{"formula": "Y6MnS8", "sg": "Fm-3m", "xc": "DFT (r2SCAN)", "calculated band gap [eV]": 0.00}
{"formula": "CaCo2Mn4O12", "sg": "P1", "xc": "r²SCAN+U+rVV10", "elastic constant (C11) [GPa]": 340, "elastic constant (C12) [GPa]": 82.3, "elastic constant (C13) [GPa]": 28.0, "elastic constant (C22) [GPa]": 339, "elastic constant (C23) [GPa]": 28.6, "elastic constant (C33) [GPa]": 82.1}